Calculated properties

crystal, symmetry, case, functional, remark, result
Ba₂AuO₂I, "R3̄m, rhombohedral", "(112̄0) surface plane, 6.5 Å film", DFT (r2SCAN), -, E_vac − E_CBM 1.74 eV
AgCdAlTe₃, "Cm, monoclinic", -, DFT (r2SCAN), -, unit-cell edge length a 14.91 Å; unit-cell parameter b 4.452 Å; lattice parameter c 6.473 Å
Be₁₂Fe, "I4/mmm, tetragonal", "Cu dopant on a Fe site, 1 in 4", DFT-PBEsol, -, unit-cell edge length a 7.137 Å; lattice parameter c 4.072 Å; mean dopant–neighbour distance over the 20 closest atoms 2.633 Å; lattice volume change on a per-atom basis 1.077 %
Ca₂Pd₃AuAl₄, "P4̄m2, tetragonal", "Na dopant on a Ca site, 1 in 8", TM, doubtful: it includes the strain energy of another functional's geometry, substitutional energy 1.55 eV
Mn2CoNi, I-4m2, "(100) surface, 3.5 Å film", DFT (r2SCAN), -, mean density of states in a window of roughly ±0.2 eV centred on EF 0.419 states/eV per atom; spin polarization near the Fermi level -38.06 %; highest spin moment of any atom 4.121 μ_B
Y2CoZn, P4/mmm, -, DFT-PBEsol, -, mean density of states in a window of roughly ±0.2 eV centred on EF 0.694 states/eV per atom; avg. Fermi velocity vF 4.215 10⁵ m/s; spin polarization near the Fermi level 1.55 %; Hill-averaged shear modulus GH 36.90 GPa; Young's modulus (Voigt–Reuss–Hill average) 95.43 GPa; elastic stiffness coefficient c11 137.5 GPa
Pt₂Pd₃Cu, "P4/mmm, tetragonal", "(110) surface plane, 7.8 Å film", optB88-vdW, -, E_vac − EF 5.47 eV
Mn₃Sn, -, "(101̄0) thin film, about 9 Å thick, with Pt for the outermost Sn", HSEsol, doubtful: the result may owe much to the strain of another method's geometry, E_vac − EF 4.49 eV
Ti₆Ga₂N, "P4/mmm, tetragonal", "Si dopant on a Ga site, 1 in 8", SOGGA, -, mean density of states in a window of roughly ±0.4 eV centred on EF 1.038 states/eV per atom
MgLa₂Ni₄Sb₃, "P4̄m2, tetragonal", "neutral vacancy on the Sb sublattice (4-fold site), 30-atom cell", DFT-PBEsol, -, mean density of states in a window of roughly ±0.4 eV centred on EF 0.725 states/eV per atom
NaBaIrH6, F-43m, -, vdW-DF-C09, -, theoretical maximum bandgap in the neighbourhood of the Fermi energy 3.188 eV; theoretical energy of the lowest unoccupied state relative to the highest occupied state 3.188 eV
Sc₄PdGa₃, "P4/mmm, tetragonal", "(110) surface plane, 7.0 Å film", DFT (r2SCAN), -, mean density of states in a window of roughly ±0.2 eV centred on EF 0.985 states/eV per atom
Ti₃NbC₂N₂, "Pm, monoclinic", -, BLYP, -, mean density of states in a window of roughly ±0.4 eV centred on EF 0.369 states/eV per atom
ordered CdS₀.₁₂₅Se₀.₈₇₅, "P3m1, trigonal", "In dopant on a Cd site (site 7 of 8), 1 in 24", SCAN+rVV10, doubtful: it includes the strain energy of another functional's geometry, substitutional energy 0.87 eV
Ca₂PtAu, "P4/mmm, tetragonal", -, DFT (LDA), -, avg. Fermi velocity vF 6.713 10⁵ m/s
Y₂ZnAl, "P4/mmm, tetragonal", "neutral vacancy on the Y sublattice, 32-atom cell, from the pure elements", PET-OMat-S (machine-learned potential), -, defect formation enthalpy ΔHf 2.05 eV